{"formula": "reaction RuO(PhEt)* → RuO* + PhEt* on Ru(10-11)", "case": "PhEt: ethylbenzene", "xc": "RPBE//rev-vdW-DF2", "remark": "this method puts whole depositions too far uphill", "ΔE of reaction with adsorbates at infinite separation [eV]": -0.37}
{"formula": "fluorinated α-Al2O3(0001), with 15.3 F per nm²", "case": "ligand transfer F* + AlCl(CH3)2 → CH3* + AlFCl(CH3), which hands CH3 to a top Al atom (originally bonded to 3 O and 3 F), 1.37 nm² cell", "xc": "rev-vdW-DF2//r²SCAN+rVV10", "remark": "not checked against measurements; a surface atom is also pulled from its site; the product has a lower form", "reaction energy ΔE = E(separated products) − E(separated reactants) [eV]": 1.93, "product desorption energy [eV]": 1.50}